Calculated properties

1. silanol-terminated alpha-cristobalite SiO2 (101) surface, 4.9 OH nm⁻², all single silanols, etch step (*NH)(*O)2SiF + HF(g) + HF(g) → (*O)2SiF2···*NH2 + HF(g) (HF adding across the Si-N back bond, with a second HF as the proton's relay; NH in place of one of the site's O neighbours), 1.63 nm² slab cell: RPBE//r2SCAN+rVV10 (remark: r2SCAN+rVV10 missed its lab check on barriers) intrinsic activation energy (relative to the adsorbed reactant) 0.64 eV, TS energy relative to separated reactants 0.06 eV, reverse barrier from the adsorbed products 0.28 eV
2. otherwise hydrogen-terminated Si(001)-2×1 surface, reaction SiF4(g) → SiF3* + F* (dissociative adsorption) at the two atoms of one dimer (bare Si and bare Si), A_cell = 2.36 nm²: HSE06-D3(BJ)//r2SCAN+rVV10 (remark: r2SCAN+rVV10 missed its lab check on barriers) Ea (from the adsorbed state) 0.33 eV, ETS relative to the separated reactants 0.03 eV, ΔE‡_rev 2.07 eV, overall barrier Eb (biggest climb from any state to a downstream state in the energy diagram) 0.33 eV